Simulation summary

LDA on r2SCAN+rVV10 geometries run on freestanding (101)-oriented tetragonal Hf0.5Zr0.5O2 (P42/nmc) thin film with a thickness of 5 cation layers, cations ordered in alternating Hf and Zr planes, 6 H2O added to each face of the 45 Å² surface cell, Miller indices for a 3.6 × 3.6 × 5.2 Å cell (remark: not checked against measurements; some molecules are loosely bound and turn easily; sensitive to the arrangement of H) finished: magnitude of the difference between its faces' vacuum levels = 0.07 eV
PBEsol on r2SCAN+rVV10 geometries run on free-standing (110) slab of polar orthorhombic (Pca21) ZrO2 with 8 cation layers, c-axis polarization, 5 H2O added to each side of the slab, in-plane cell area 37 Å² (remark: not checked against measurements; some molecules are loosely bound and turn easily; sensitive to the arrangement of H) finished: magnitude of the difference between its faces' vacuum levels = 0.00 eV
r2SCAN on r2SCAN+rVV10 geometries run on M-phase (P21/c) HfO2 (111) film with 5 layers of metal ions and vacuum on both sides, each surface carrying 1 added HCl per 49 Å² (remark: not checked against measurements; sensitive to the arrangement of H) finished: magnitude of the difference between its faces' vacuum levels = 0.00 eV